Calculations on the interface between TiN (001) and polar orthorhombic hafnia-type ZrO₂ (210) with r2SCAN+rVV10 with HSE06 band edges yield an electron barrier of 1.24 eV. Experimentally, TiN on ZrO2 has a Schottky barrier for electrons of 2 eV (film, in ZrO2/SrO/ZrO2 capacitor stack, approximate, internal photoemission). Calculations on InAlAs₂ (001) covered by Bi with r2SCAN with HSE06 band edges (remark: this method failed a lab check: a barrier's change between two contacts on one III–V crystal; this method failed a lab check: a barrier's change between two nitrides or other such compounds on Si or Ge) yield an electron barrier of 0.558 eV and a hole barrier of 0.802 eV. Calculations on a MoC (101̄0) contact on TaRuSb (110) with r2SCAN+rVV10 with HSE06 band edges (remark: this method failed a lab check: a barrier's change between two metals on one substrate) yield an electron barrier of 0.321 eV and a hole barrier of 0.926 eV. With r2SCAN+rVV10 with HSE06 band edges, we obtain for Zn(0001) on Sr-ended SrHfO3(101) (orthorhombic perovskite structure) an electron barrier of 2.33 eV. Calculations on a Pt₃Si (110) contact on CaIn₂P₂ (0001) with r2SCAN+rVV10 with HSE06 band edges (remark: this method failed a lab check: a barrier's change between two metals on one substrate) yield an electron barrier of 1.32 eV and a hole barrier of -0.178 eV. Calculations on monolayer MoSe2 on Au(110) with r2SCAN+rVV10 with HSE06 band edges (remark: this method failed a lab check: a barrier's change between two contacts, against spectra) yield an electron barrier of 0.570 eV and a hole barrier of 1.24 eV. With r2SCAN+rVV10 with HSE06 band edges, we obtain for a Pd₂Si (101̄0) contact on In₂Si₂O₇ (010) (remark: this method failed a lab check: a barrier's change between two metals on one substrate) an electron barrier of 1.46 eV and a hole barrier of 3.32 eV. Calculations on TiS₂/1L-SnSe₂ with r2SCAN+rVV10 with HSE06 band edges (remark: this method failed a lab check: a barrier's change between two contacts, against spectra) yield an electron barrier of 0.743 eV and a hole barrier of 0.692 eV.